Computed values

B4 ZnO, As dopant on a Zn site, q = +2, S = 1/2, approximately C_3v symmetry by DD-PBE0 on HSE06 geometries (remark: this charge is never the stable one) → N↑ − N↓ summed over all As atoms 0.21 electrons, N↑ − N↓ summed over all O atoms 0.70 electrons, N↑ − N↓ summed over all Zn atoms 0.08 electrons
α-quartz SiO$_{2}$, As–N defect pair (As$_\text{Si}$–N$_\text{O}$), +1 charge state, S = 1/2, symmetry close to C1 by HSE06 → N↑ − N↓ summed over all As atoms 0.00 electrons, N↑ − N↓ summed over all N atoms 0.89 electrons, N↑ − N↓ summed over all O atoms 0.11 electrons, N↑ − N↓ summed over all Si atoms 0.00 electrons
β-Si$_{3}$N$_{4}$, As dopant on a N site, S = 1/2 center of charge -3 and roughly C1 symmetry, on the N site coordinated by 3 Si at 1.74 Å on average by HSE06 (remark: this charge is never the stable one) → N↑ − N↓ summed over all As atoms 0.24 electrons, N↑ − N↓ summed over all N atoms 0.26 electrons, N↑ − N↓ summed over all Si atoms 0.49 electrons